Simulation summary

We ran PBE0-D3(BJ) on gaseous SiF3Cl and found that its coordination bond length Si-F, central atom to ligand is 1.566 Å, its coordination bond length Si-Cl, central atom to ligand is 2.000 Å, its partial charge on the central Si from IAO population analysis is 1.92 e and its QTAIM charge on the central Si is 3.26 e.